Calculated properties

O vacancy with 2 N in place of 2 O beside it near the interface of amorphous SiO2 on β-Ga2O3(-201), 1.0 Å into the β-Ga2O3 from interface 1 by HISS (remark: one site in one model; a metastable level in HSE06; the defect moves or rebonds away from this site; includes a wider rearrangement of the stack; the same calculation in HSE06 missed its lab check) → thermodynamic transition level ε(+2/+1) relative to the β-Ga2O3 VBM 2.49 eV